Simulation summary

Crystal & Case & Theory & Remark & Result \\
\hline
C at the Σ3 (112)[1$\bar{1}$0] symmetric tilt grain boundary of bcc Ta & 1 solute atom per 0.80 nm² & DFT-r2SCAN & only its sign was checked against measurements; the host has moments that may be an artifact & solute-induced change in the work of separation per solute atom in the Rice-Wang model, lowest-energy site on either fracture surface (negative = embrittling) 0.34 eV; change in work of separation per area, solute in the most favourable surface site on either side of the fracture 0.07 J/m² \\
Ar at the Σ3 (111)[1-10] symmetric tilt grain boundary in fcc Cu & one solute atom per 0.66 nm² & DFT-PBEsol & only its sign in r2SCAN was checked against measurements & solute-induced change in the work of separation per solute atom in the Rice-Wang model, lowest-energy site on either fracture surface (negative = embrittling) -5.87 eV \\